| Crystal | System | Method | Remark | O 1s binding energy shift without final-state effects, relative to the O average in the defect-free film [eV] | Initial-state O 1s core-level shift (CLS) from the same atom's binding energy in the pristine structure [eV] |
|---|---|---|---|---|---|
| amorphous indium gallium zinc oxide with an atomic ratio of In:Ga:Zn = 2:1:1 | O atom (of a hydroxyl; neighbours Zn at 2.05 Å (which has 5 O), Zn at 2.11 Å (5 O), In at 2.23 Å (5 O); H at 0.976 Å; 0.98 Å from the defect) at interstitial H (charge -1; as a hydroxyl; nearest metals Zn at 2.5 Å, Zn at 2.6 Å, Ga at 2.7 Å, In at 2.8 Å and Ga at 3.0 Å) | DFT (r2SCAN) | not checked against measurements; a learned potential made the glass; the structure isn't a minimum in HSE06; metals trap two of the electrons, and in HSE06 such forms are almost never as stable as charge +1; includes a lasting rearrangement of the glass; without the cell's charged background, about 0.2 eV higher per unit of positive charge; with the core hole its sign may differ | 0.26 | 0.39 |